| Compound | Space group | Method | Remark | Formation energy from the elements [eV per atom] |
|---|---|---|---|---|
| C3H12GaN | R3m | PBEsol+D3(BJ) | doubtful: it includes the strain energy of another functional's geometry | -0.15 |
| barium gold silicide BaAu₃Si | Pm3̄m | r2SCAN meta-GGA | - | -0.53 |